Simulation summary

compound & space group & system & method & remark & result \\
\hline
trigonal InAlNSb & No. 156 & neutral N-site vacancy (VN), 36-atom cell, from the pure elements & MACE-MPA-0 (machine-learned potential) & - & ΔE$_f$ 0.9 eV \\
NiAlNO & P4/nmm & (100) surface, 7.1 Å film & DFT (PBEsol) & - & mean nearest-neighbour (NN) spacing 1.858 Å; film thickness measured between the outermost atomic centers 5.614 Å; minimum interatomic distance 1.842 Å \\
rhombohedral Sn$_4$SO$_7$ & No. 146 & - & DFT (PBEsol) & - & median energy of optical transitions 5.217 eV; alloy formation enthalpy from the Pa$\bar{3}$ parent compounds SnO$_2$ and SnS$_2$ 123.3 meV per atom \\
Fe$_7$Ni$_2$ & - & slab cut parallel to the (0001) plane, about 7 Å thick ({111} on the underlying cubic axes), with Co for the outermost Fe & HSE06 hybrid DFT & - & magnetic moment per atom 2.3 μB per atom \\
monoclinic KBPO$_4$F & No. 9 & neutral P-site vacancy (VP), 48-atom cell & DD-RSH-CAM & doubtful & computed largest energy gap near the Fermi level 7.847 eV \\
CTa$_2$ & - & slab cut parallel to the (11$\bar{2}$0) plane, about 8 Å thick, with Nb for the outermost Ta & DFT (PBEsol) & - & E$_{vac}$ − E$_F$ 3.5 eV \\
Pd4SiP & Fddd & Pb substituting for Si, 1 in 4 & LAK & - & DOS near E$_F$ (about ±0.4 eV) 0.478 states/eV per atom \\
trigonal MnFeCoNi & No. 156 & - & DFT (PBEsol) & - & bulk elastic modulus 264 GPa \\